Simulation summary

amorphous SiO2 film surface with an areal OH density of 4.1/nm², reaction O-H* + Ru(EtCp)2 → O-Ru(EtCp)* + EtCpH (Ru(EtCp)2 = bis(ethylcyclopentadienyl)ruthenium) at a full inhibitor layer of bis(dimethylamino)dimethylsilane (bound by SiMe2(NMe2)2 + H* → SiC4H12N* + C2H7N; 2.1 per nm²), less one molecule per cell,, 1.45 nm² surface unit cell
functional: r2SCAN+rVV10
remark: not checked against measurements; one patch of a glass that a learned potential made; the reference layer relaxed to a lower form; the slab has a lower form
energy of the transition state with respect to the separated reactants: 1.21 eV
ΔE‡ (from the adsorbed state): 2.19 eV
E(adsorbed products) − E(separated reactants): 0.56 eV
reaction energy between isolated reactants and isolated products: 2.16 eV

bare Ru(0001) slab, reaction Hf(NMe2)4 → C8H23HfN4* + H* (by C-H scission; Hf(NMe2)4 = tetrakis(dimethylamido)hafnium) at a full inhibitor layer of methanethiol (bound by MeSH → CH3S* + ½ H2; 6.3 per nm²), 1.57 nm² surface unit cell
functional: r2SCAN+rVV10
remark: not checked against measurements
energy of the transition state with respect to the separated reactants: 0.96 eV
ΔE‡ (from the adsorbed state): 1.69 eV
change in transition-state energy due to the inhibitor (inhibited − uninhibited, most favorable site on each): 4.53 eV
E(adsorbed products) − E(separated reactants): 0.22 eV

amorphous HfO2 film surface with an areal OH density of 6.7/nm², reaction O-H* + HfCp2Cl2 → O-Hf(C5H5)2Cl* + HCl (HfCp2Cl2 = dichlorobis(cyclopentadienyl)hafnium) at a full inhibitor layer of aniline (bound by aniline + OH* → C6H6N* + H2O; 4.2 per nm²), 1.19 nm² surface unit cell
functional: HSE06-D3(BJ)//r2SCAN+rVV10
remark: not checked against measurements; from a constrained structure, not a true saddle; one patch of a glass that a learned potential made
energy of the transition state with respect to the separated reactants: 3.69 eV
ΔE‡ (from the adsorbed state): 4.48 eV
change in transition-state energy due to the inhibitor (inhibited − uninhibited, most favorable site on each): 4.50 eV

bare Cu(111) slab, reaction AlMe2(OiPr) → C5H12AlO* + H* (by C-H scission; AlMe2(OiPr) = isopropoxodimethylaluminium) at a full inhibitor layer of butanethiol (bound by BuSH → C4H9S* + ½ H2; 6.1 per nm²), less one molecule per cell,, 1.48 nm² surface unit cell
functional: rev-vdW-DF2//r2SCAN+rVV10
remark: not checked against measurements; an unconfirmed saddle; the inhibitors move aside, over an unknown barrier
energy of the transition state with respect to the separated reactants: 0.90 eV
ΔE‡ (from the adsorbed state): 1.49 eV
change in transition-state energy due to the inhibitor (inhibited − uninhibited, most favorable site on each): 1.25 eV

amorphous Al2O3 film surface with an areal OH density of 7.2/nm², reaction O-H* + Hf(NMe2)4 → O-Hf(NMe2)3* + HNMe2 (Hf(NMe2)4 = tetrakis(dimethylamido)hafnium) at a full inhibitor layer of acetic acid (bound by AcOH + OH* → C2H3O2* + H2O; 5.4 per nm²), less one molecule per cell,, 1.11 nm² surface unit cell
functional: HSE06-D3(BJ)//r2SCAN+rVV10
remark: not checked against measurements; from a constrained structure, not a true saddle; one patch of a glass that a learned potential made; the reference layer relaxed to a lower form; the slab has a lower form
energy of the transition state with respect to the separated reactants: 1.30 eV
ΔE‡ (from the adsorbed state): 2.31 eV

amorphous Ta2O5 with 4.7 OH per nm², reaction Hf(OiPr)4 → Hf(OiPr)3* + OiPr* (Hf(OiPr)4 = tetraisopropoxohafnium), 1.27 nm² cell
functional: r2SCAN+rVV10
remark: this method missed its lab check on barriers; crowded by its periodic images; one patch of a glass that a learned potential made; the saddle may be that of another motion; the slab has a lower form
energy of the transition state with respect to the separated reactants: -1.93 eV

bare Mo(110) slab, reaction HfCl4 → HfCl4* (between the inhibitors) at a full inhibitor layer of trimethoxy(propyl)silane (bound by Si(nPr)(OMe)3 → SiC5H13O2* + CH2O* + ½ H2; 2.0 per nm²), less one molecule per cell,, 1.54 nm² surface unit cell
functional: optB88-vdW//r2SCAN+rVV10
remark: not checked against measurements; the top may be a constrained point on the way into the layer
energy of the transition state with respect to the separated reactants: -0.61 eV
ΔE‡ (from the adsorbed state): 1.81 eV

bare W(110), reaction HfCl4 → HfCl3* + Cl* at a full inhibitor layer of tris(dimethylamino)(methyl)silane (bound by SiMe(NMe2)3 → SiC5H15N2* + C2H6N*; 1.3 per nm²), 1.48 nm² cell
functional: optB88-vdW//r2SCAN+rVV10
remark: not checked against measurements; a higher saddle may lie on the way; from a constrained structure, not a true saddle; the inhibitors move aside, over an unknown barrier; the top may be a constrained point on the way into the layer
energy of the transition state with respect to the separated reactants: 0.28 eV
ΔE‡ (from the adsorbed state): 0.86 eV
change in transition-state energy due to the inhibitor (inhibited − uninhibited, most favorable site on each): 2.72 eV